Simulation summary

Task: estimate the r2SCAN result for CuAu$_{2}$Sn$_{4}$ [C2/m].
Answer: ⟨d$_{NN}$⟩ (Cu site, 8-fold coordination) 2.704 Å

Q: What does r2SCAN give for InCu$_{2}$Sb [P2$_{1}$/m]?
A: The ⟨d$_{NN}$⟩ (Cu site, 8-fold coordination) is 2.718 Å.